r²SCAN-D4//ωB97X-D3(BJ) predicts that the gas-phase abstraction Ir(MeCp)(cod) + CH3 → Ir(cyclo[CH2CH2CHCHCH2CHCHCH])(MeCp) + CH4 (cod: 1,5-cyclooctadiene) (remark: the same calculation in ωB97M-V missed its lab check on transition metals' reaction enthalpies) has an enthalpy change from reactants to products at 298 K of -59.6 kJ mol⁻¹.
CCSD(T)//PBE0-D3(BJ) predicts that the gas-phase reaction Zr(OMe)4 + NH3 → Zr(NH2)(OMe)3 + MeOH (remark: not checked against measurements) has a reaction enthalpy change, ΔH_rxn (298 K) of 78.1 kJ mol⁻¹.
PBE0-D3(BJ) predicts that the gas-phase reaction GaH2(nPr) → GaH3 + propene (remark: not checked against measurements) has a reaction enthalpy change, ΔH_rxn (298 K) of 112.8 kJ mol⁻¹ and a reaction entropy ΔS_r (298 K, 1 bar) of 138 J/(mol K).
PW6B95-D3(BJ)//ωB97X-D3(BJ) predicts that the oxidative addition Ir(acac)(CO) (g) + Si2H6 (g) → Ir(SiH3)2(acac)(CO) (g) (acac: acetylacetonate) (remark: the same calculation in ωB97M-V missed its lab check on transition metals' reaction enthalpies) has an enthalpy change from reactants to products at 298 K of -282.8 kJ mol⁻¹.
CCSD(T)//ωB97X-D3(BJ) gives the gas-phase reaction Zn(CH3)2 + HI → Zn(CH3)I + CH4 an enthalpy change from reactants to products at 298 K of -171.9 kJ mol⁻¹.
r²SCAN-D4//PBE0-D3(BJ) predicts that the gas-phase reaction Ge(OMe)4 → GeH(OMe)3 + HCHO (remark: not checked against measurements) has a reaction enthalpy change, ΔH_rxn (298 K) of 134.3 kJ mol⁻¹.
CCSD(T)//PBE0-D3(BJ) predicts that the gas-phase reaction HfBr4 → HfBr3 + Br (remark: not checked against measurements) has a molar enthalpy of reaction at 298 K of 436.4 kJ mol⁻¹.
r²SCAN-D4//PBE0-D3(BJ) predicts that the gas-phase reaction Y(NEtMe)3 → Y(NHMe)(NEtMe)2 + C2H4 (remark: not checked against measurements) has a reaction enthalpy change, ΔH_rxn (298 K) of 91.1 kJ mol⁻¹.
PBE0-D3(BJ) predicts that the gas-phase reaction PH2(tBu) + NH3 → PH2(NH2) + isobutane (remark: not checked against measurements) has a reaction enthalpy change, ΔH_rxn (298 K) of 2.4 kJ mol⁻¹ and a reaction entropy ΔS_r (298 K, 1 bar) of 18 J/(mol K).
CCSD(T)//ωB97X-D3(BJ) gives the gas-phase reaction Rh(CH2CHCH2)(CO)2 + HI → RhI(CO)2 + CH3CHCH2 (remark: the same calculation in ωB97M-V missed its lab check on transition metals' reaction enthalpies) an enthalpy change from reactants to products at 298 K of 3.7 kJ mol⁻¹.
ωB97M-V//PBE0-D3(BJ) gives the gas-phase reaction Mo(NEt2)5 → MoH(NEt2)4 + EtN=CHMe (remark: not checked against measurements) a reaction enthalpy change, ΔH_rxn (298 K) of 64.3 kJ mol⁻¹, a reaction Gibbs free energy at 298 K and 1 bar of -6 kJ mol⁻¹, a reaction Gibbs free energy at 500 K and 1 bar of -51 kJ mol⁻¹ and a reaction Gibbs free energy at 700 K and 1 bar of -96 kJ mol⁻¹.
r²SCAN-D4//ωB97X-D3(BJ) predicts that the gas-phase protolysis MoO2Cl2 + (CH3)3CNH2 → MoO2((CH3)3CNH)Cl + HCl (remark: the same calculation in ωB97M-V missed its lab check on transition metals' reaction enthalpies) has an enthalpy change from reactants to products at 298 K of 17.7 kJ mol⁻¹.
ωB97M(2)//PBE0-D3(BJ) gives the gas-phase reaction P(OtBu)3 → P(OH)(OtBu)2 + Me2C=CH2 (remark: not checked against measurements) a reaction enthalpy change, ΔH_rxn (298 K) of 60.5 kJ mol⁻¹.
r²SCAN-D4//PBE0-D3(BJ) gives the gas-phase reaction Zn(C2H5)F → ZnF + C2H5 (remark: not checked against measurements) a molar enthalpy of reaction at 298 K of 273.0 kJ mol⁻¹.
optB88-vdW//PBE0-D3(BJ) predicts that the gas-phase reaction Ru(CH2CHCH2)2(cod) → Ru(cyclo[CH2CH2CHCHCH2CHCHCH])(CH2CHCH2) + CH3CHCH2 (cod: 1,5-cyclooctadiene) (remark: not checked against measurements) has a molar enthalpy of reaction at 298 K of 123.1 kJ mol⁻¹.
ωB97M-V//PBE0-D3(BJ) gives the gas-phase reaction SiH2Cl2 + H2O → SiH2Cl(OH) + HCl a reaction enthalpy change, ΔH_rxn (298 K) of -8.3 kJ mol⁻¹, a reaction Gibbs free energy at 298 K and 1 bar of -10 kJ mol⁻¹, a reaction Gibbs free energy at 500 K and 1 bar of -12 kJ mol⁻¹ and a reaction Gibbs free energy at 700 K and 1 bar of -13 kJ mol⁻¹.
CCSD(T)//PBE0-D3(BJ) predicts that the gas-phase reaction SiI3OCH3 → SiI2OCH3 + I has a molar enthalpy of reaction at 298 K of 293.2 kJ mol⁻¹.
CCSD(T)//ωB97X-D3(BJ) gives the gas-phase silylation B(CH3)3 + SiH4 → CH3B(CH3)SiH3 + CH4 (remark: not checked against measurements) an enthalpy change from reactants to products at 298 K of 26.4 kJ mol⁻¹.
optB88-vdW//PBE0-D3(BJ) gives the gas-phase reaction Ir(MeCp)(chd) → Ir(cyclo[CH2CHCHCHCHCH])(MeCp) + H (chd: 1,3-cyclohexadiene) (remark: not checked against measurements) a molar enthalpy of reaction at 298 K of 358.5 kJ mol⁻¹.
ωB97M-V//ωB97X-D3(BJ) gives the gas-phase protolysis InCp + HCOOH → In(HCOO) + CpH an enthalpy change from reactants to products at 298 K of -2.3 kJ mol⁻¹, a reaction Gibbs energy Δ_rG at 100 °C and 1 bar of -7.3 kJ mol⁻¹, a reaction Gibbs energy Δ_rG at 200 °C and 1 bar of -8.5 kJ mol⁻¹, a reaction Gibbs energy Δ_rG at 300 °C and 1 bar of -9.8 kJ mol⁻¹ and a reaction Gibbs energy Δ_rG at 400 °C and 1 bar of -11.0 kJ mol⁻¹.
CCSD(T)//PBE0-D3(BJ) predicts that the gas-phase reaction SiMe3(nPr) → SiHMe3 + propene (remark: not checked against measurements) has a reaction enthalpy change, ΔH_rxn (298 K) of 114.5 kJ mol⁻¹.
PW6B95-D3(BJ)//ωB97X-D3(BJ) predicts that the gas-phase reaction between MoO2Br2 and NH3 yielding the addition product Mo(NH2O)(OH)Br2 (remark: not checked against measurements) has an enthalpy change from reactants to products at 298 K of 178.9 kJ mol⁻¹.
ωB97M-V//ωB97X-D3(BJ) gives the gas-phase reaction Si(CH3)3(N(CH3)2) + Si(OH)(NH2)3 → Si(CH3)3(OSi(NH2)3) + HN(CH3)2 (second reactant: a molecular model of a silanol on nitride; surface modeled: silicon nitride) (remark: not checked against measurements) an enthalpy change from reactants to products at 298 K of -69.2 kJ mol⁻¹, a reaction Gibbs energy Δ_rG at 100 °C and 1 bar of -64.2 kJ mol⁻¹, a reaction Gibbs energy Δ_rG at 200 °C and 1 bar of -62.2 kJ mol⁻¹, a reaction Gibbs energy Δ_rG at 300 °C and 1 bar of -60.0 kJ mol⁻¹ and a reaction Gibbs energy Δ_rG at 400 °C and 1 bar of -57.7 kJ mol⁻¹.
optB88-vdW//PBE0-D3(BJ) predicts that the gas-phase reaction TaCp(CO)4 → Ta(CO)4 + Cp (remark: not checked against measurements) has a molar enthalpy of reaction at 298 K of 474.2 kJ mol⁻¹.
ωB97M-V//PBE0-D3(BJ) predicts that the gas-phase reaction CoCp(CO)2 + HF → CoF(CO)2 + CpH (remark: not checked against measurements; unsure, as CCSD(T) disagrees; a ground state's spin is unsure) has a reaction enthalpy change, ΔH_rxn (298 K) of 95.9 kJ mol⁻¹, a reaction Gibbs free energy at 298 K and 1 bar of 77 kJ mol⁻¹, a reaction Gibbs free energy at 500 K and 1 bar of 64 kJ mol⁻¹ and a reaction Gibbs free energy at 700 K and 1 bar of 52 kJ mol⁻¹.
PBE0-D3(BJ) predicts that the gas-phase reaction Al(N(CH3)2)Br2 → Al(CH3NCH2)Br2 + H (remark: not checked against measurements) has a molar enthalpy of reaction at 298 K of 369.4 kJ mol⁻¹ and a reaction entropy ΔS at T = 298 K and p = 1 bar of 137 J/(mol K).
PW6B95-D3(BJ)//ωB97X-D3(BJ) predicts that the gas-phase ligand exchange Ga(CH3)3 + Al(CH3)2Cl → Ga(CH3)2Cl + Al(CH3)3 (remark: not checked against measurements) has an enthalpy change from reactants to products at 298 K of 20.7 kJ mol⁻¹.
ωB97M(2)//PBE0-D3(BJ) predicts that the gas-phase reaction Nb(OEt)5 → Nb(OH)(OEt)4 + C2H4 (remark: not checked against measurements) has a reaction enthalpy change, ΔH_rxn (298 K) of 64.2 kJ mol⁻¹.
ωB97M(2)//PBE0-D3(BJ) gives the gas-phase reaction PH2(OH) → PH + H2O (remark: not checked against measurements) a reaction enthalpy change, ΔH_rxn (298 K) of 203.0 kJ mol⁻¹.
ωB97M-V//PBE0-D3(BJ) gives the gas-phase reaction ZnH(NMe2) → ZnH2 + MeN=CH2 (remark: not checked against measurements) a reaction enthalpy change, ΔH_rxn (298 K) of 102.5 kJ mol⁻¹, a reaction Gibbs free energy at 298 K and 1 bar of 61 kJ mol⁻¹, a reaction Gibbs free energy at 500 K and 1 bar of 33 kJ mol⁻¹ and a reaction Gibbs free energy at 700 K and 1 bar of 5 kJ mol⁻¹.
rev-vdW-DF2//PBE0-D3(BJ) predicts that the gas-phase reaction Al(C2H5)2I → Al(C2H5)(CH2)I + CH3 (remark: not checked against measurements) has a molar enthalpy of reaction at 298 K of 343.0 kJ mol⁻¹.
r²SCAN-D4//ωB97X-D3(BJ) predicts that the gas-phase insertion MoO2Cl2 + SiH2 → MoO2(SiH2Cl)Cl (remark: the same calculation in ωB97M-V missed its lab check on transition metals' reaction enthalpies; a species has a lower, rearranged form) has an enthalpy change from reactants to products at 298 K of -211.9 kJ mol⁻¹.